HISS run on PtGeTe [Pca21], (010) surface, 6.3 Å film finished: ionisation energy = 5.63 eV
HSE06+D3 run on Hf2ZrS3Se3 [P31m], sheet, 2 layers (remark: doubtful) finished: ionisation energy = 6.42 eV
LDA run on In2TeS [R3m], sheet, 2 layers (remark: doubtful) finished: ionisation energy = 5.89 eV
PBEsol run on Al₆PAs₅(010) slab [Cm], 18.0 Å thick finished: ionisation energy = 5.40 eV
SCAN run on LiRhS₂(101̄0) slab [P3̄m1], 12.4 Å thick finished: ionisation energy = 5.63 eV
rMS-RPBEl run on MgZn3Se3Te [R3m], (11-20) surface, 10.3 Å film finished: ionisation energy = 5.41 eV
HISS run on SrCaMgAsSb(110) slab [Cmc2₁], 8.7 Å thick finished: ionisation energy = 3.46 eV
LDA run on Al₂B₂P₃Sb(112̄0) slab [R3m], 9.1 Å thick finished: ionisation energy = 5.05 eV
r2SCAN+rVV10 run on ordered Hf₀.₄Zr₀.₆S₁.₄Se₀.₆ [Cm], isolated sheet, thickness 1 layer finished: ionisation energy = 6.29 eV
TASK run on Pb₄CdS₃Se₂(100) slab [I4mm], 8.4 Å thick finished: ionisation energy = 4.80 eV
HSE06 run on KGeNO(100) slab [Pca2₁], 5.7 Å thick finished: ionisation energy = 4.83 eV
PBEsol run on ordered Cd₀.₄Zn₀.₆Se₀.₄Te₀.₆(010) slab [Cm], 6.4 Å thick finished: ionisation energy = 5.38 eV